compound  system  theory  remark  result
the gas-phase reaction GaCl(OH)2 → GaCl(OH) + OH  -  ωB97M-V//PBE0-D3(BJ)  not checked against measurements  enthalpy of bond dissociation at 298 K 415.1 kJ mol⁻¹; ΔGr at 298 K and 1 bar 367 kJ mol⁻¹; ΔGr at 500 K and 1 bar 334 kJ mol⁻¹; ΔGr at 700 K and 1 bar 301 kJ mol⁻¹
gas-phase reaction Ga(NH2)3 → Ga(NH2)2 + NH2  -  CCSD(T)//PBE0-D3(BJ)  not checked against measurements  enthalpy of bond dissociation at 298 K 378.9 kJ mol⁻¹
gas-phase reaction AuMe3(CNMe) → AuMe3 + CNMe  CNMe: methyl isocyanide  ωB97M(2)//PBE0-D3(BJ)  this method missed its lab check  enthalpy of bond dissociation at 298 K 143.4 kJ mol⁻¹
gas-phase reaction Fe(triaz)2 → Fe(triaz) + triaz  triaz: 1,3-diisopropyltriazenido  PBE0-D3(BJ)  not checked against measurements; a ground state's spin is unsure  enthalpy of bond dissociation at 298 K 405.7 kJ mol⁻¹; ΔS_rxn at 298 K and 1 bar 188 J/(mol K)
the gas-phase reaction ZrCl → Zr + Cl  -  r²SCAN-D4//PBE0-D3(BJ)  not checked against measurements; spin-orbit coupling is treated only roughly; a ground state's spin is unsure  enthalpy of bond dissociation at 298 K 496.4 kJ mol⁻¹
the gas-phase reaction GaH3(OH2) → GaH3 + H2O  -  CCSD(T)//PBE0-D3(BJ)  -  enthalpy of bond dissociation at 298 K 47.2 kJ mol⁻¹
the gas-phase reaction InH2(CF3) → InH(CF3) + H  -  ωB97M(2)//PBE0-D3(BJ)  not checked against measurements  enthalpy of bond dissociation at 298 K 298.8 kJ mol⁻¹
the gas-phase reaction ZrBr(OMe)3 → ZrBr(OMe)2 + OMe  -  PBE0-D3(BJ)  not checked against measurements  enthalpy of bond dissociation at 298 K 454.0 kJ mol⁻¹; ΔS_rxn at 298 K and 1 bar 175 J/(mol K)
the gas-phase reaction Si(CF3)Cl3 → Si(CF3)Cl2 + Cl  -  r²SCAN-D4//PBE0-D3(BJ)  -  enthalpy of bond dissociation at 298 K 449.3 kJ mol⁻¹
the gas-phase reaction Si(NMe2)3(OSiH3) → Si(NMe2)2(OSiH3) + NMe2  -  r²SCAN-D4//PBE0-D3(BJ)  not checked against measurements  enthalpy of bond dissociation at 298 K 381.0 kJ mol⁻¹
the gas-phase reaction GaH3(PH3) → GaH3 + PH3  -  PBE0-D3(BJ)  this method missed its lab check  enthalpy of bond dissociation at 298 K 55.6 kJ mol⁻¹; ΔS_rxn at 298 K and 1 bar 122 J/(mol K)
gas-phase reaction AgCl(C2H4) → AgCl + C2H4  -  ωB97M-V//PBE0-D3(BJ)  not checked against measurements  enthalpy of bond dissociation at 298 K 102.9 kJ mol⁻¹; ΔGr at 298 K and 1 bar 62 kJ mol⁻¹; ΔGr at 500 K and 1 bar 32 kJ mol⁻¹; ΔGr at 700 K and 1 bar 4 kJ mol⁻¹